1. La3Ni4Ge2 (C2/m): DFT (r2SCAN) field gradient Vzz (Ge) -2.04 ×10²¹ V/m², field gradient's asymmetry (Ge) 0.51, quadrupole coupling size (Ge) 9.65 MHz, highest NQR line (Ge) 1.57 MHz
2. BaMo6Te6 (P-6): r2SCAN+rVV10 field gradient Vzz (Ba) 2.41 ×10²¹ V/m², field gradient's asymmetry (Ba) 0.00, quadrupole coupling size (Ba) 13.8 MHz, highest NQR line (Ba) 6.89 MHz